K2Mo2O7 (P-1), S at the O position (S_O) (site 3 of 7), 1 out of 28 / r2SCAN+rVV10 / theoretical widest gap near the Fermi level 2.750 eV / theoretical gap between filled and empty levels 2.750 eV
CuO2Br, (11-20) film, about 9 Å thick (on the ordered crystal's own axes) / HSE06 (remark: doubtful) / work function 6.29 eV
Hf2CuGe (P21/m) / HSE06 / density of states within about 0.2 eV of the Fermi level 0.577 states/eV per atom
Ba2AgZn4Al3 (P-4m2), Pb at the Ag position (Pb_Ag), 1 out of 4 / r2SCAN / lattice constant a 4.615 Å / lattice constant c 10.79 Å / mean distance from the doped site to its 4 nearest neighbours 2.765 Å / change in volume per atom 1.011 %
ordered Mg0.5Cd0.25Hg0.25Te (P3m1) / HSE06 / volume 34.6 Å³ per atom
Ta3TiC4 (I4/mmm) / r2SCAN / energy of formation -0.85 eV per atom
ScIrSn(10-10) surface (P-62m), 6.5 Å thick / r2SCAN / surface energy 1.64 J/m²
Ag2Te2S (C2/m) / HSE06 / theoretical band gap 0.00 eV